Calculated properties

Calculations on an interstitial Nb atom in diamond cubic Si (in its lowest form at each charge) with r²SCAN yield a principal value of the isotropic elastic dipole tensor, P, for q = -1 and E_F = E_VBM (positive = expansive) of 2.9 eV.
With RPBE, we obtain for Zn on Al's site in B2 RuAl in Pm-3m (remark: not checked against measurements) an isotropic elastic dipole (positive for lattice expansion) of 0.7 eV.